Simulation summary

formula, symmetry, system, method, result
Ag5Al, P4/mmm, uniaxially strained by +1.5% along [100], DFT-LDA, mean atomic volume 16 Å3/atom
In3Ga5P8, P3m1, -, r2SCAN+D3(BJ), electron effective mass m* 0.19 mₑ